Simulation summary

crystal, symmetry, case, functional, remark, result, expt.
ordered Cd₀.₇₅Hg₀.₂₅Te, P4̄3m, -, HSE06@PBE, -, calculated smallest direct gap 1.056 eV, "Cd0.75Hg0.25Te (alloy, F-43m): optical gap = 1.03 eV (film, electrodeposited, annealed at 300 C, optical absorption)"
gallium antimonide (GaSb), P4/mmm, on the lattice of AlSb, DFT-PBEsol, -, density of electronic states g(E) within roughly 0.2 eV on either side of the Fermi level 0.529 states/eV per atom; Fermi-surface average of v_F 12.62 10⁵ m/s, -
YBaCuMnO₅, P4mm, -, PET-OMat-S (machine-learned potential), -, VRH shear modulus G 50.47 GPa; Young's modulus (Voigt–Reuss–Hill average) 130.3 GPa; elastic stiffness c11 221.3 GPa; elastic stiffness c12 147.9 GPa; elastic stiffness c13 70.99 GPa; elastic stiffness c33 86.37 GPa, -
ordered Hf₀.₅Ti₀.₅GeO₄, Cm, -, MACE-MPA-0 (machine-learned potential), -, volume per atom 11.9 Å3/atom, -
BaBiS₂F, P4/nmm, -, PBEsol+D3(BJ), without LO-TO splitting, maximum zone-center phonon frequency (no LO-TO splitting) 370 cm⁻¹, -
ordered Al₀.₅In₀.₅GaO₃, Cm, -, DFT-PBEsol, doubtful, directional harmonic mean hole mass ⟨1/m_h*⟩⁻¹ 0.754 m₀, -
PdPt3SiGe3, Pm, -1.5% biaxial strain in the (001) plane, DFT-PBEsol, -, density of electronic states g(E) within roughly 0.2 eV on either side of the Fermi level 0.295 states/eV per atom; E(ε) − E(0) 5.387 meV atom⁻¹; mean in-plane stress (negative in compression) -3.433 GPa, -
Ni2Fe2N, P4/mmm, -, MACE-MPA-0 (machine-learned potential), -, volume per atom 10.4 Å3/atom, -
Al₃PAs₂, Imm2, -, PET-OMat-S (machine-learned potential), -, formation energy -0.53 eV/atom, -
SnSi₁₁, R3, +4.5% biaxial strain in the (0001) plane, SevenNet-l3i5 (machine-learned potential), -, volume per atom 22.9 Å3/atom, -
Ag, R-3m, -, DFT (r2SCAN), -, density of electronic states g(E) within roughly 0.2 eV on either side of the Fermi level 0.259 states/eV per atom; Fermi-surface average of v_F 13.98 10⁵ m/s, -
TiGa₂AlP₄, Pm, -, DFT (LDA), -, density of electronic states g(E) within roughly 0.2 eV on either side of the Fermi level 0.487 states/eV per atom; largest local magnetic moment (spin contribution) 0.000 Bohr magnetons, -
ZnSiN2, R-3m, -, DFT-PBEsol, -, crystal density 5.890 g cm⁻³; average nearest-neighbor distance 1.988 Å; cell length a 2.824 Å; c 14.88 Å; mean bond length between the Si site and its 6 nearest neighbours 1.920 Å, -
L12 ScGa₃, Pm3̄m, on the lattice of ScAl3, SevenNet-l3i5 (machine-learned potential), without LO-TO splitting, maximum zone-center phonon frequency (no LO-TO splitting) 200 cm⁻¹, -
K₃Cl₂Br, Immm, -, PET-OMat-S+D3(BJ) (machine-learned potential), -, formation energy -2.15 eV/atom, -
ordered PtNiGe₀.₅Si₁.₅, Pm, -, SevenNet-0 (machine-learned potential), -, volume per atom 14.2 Å3/atom, -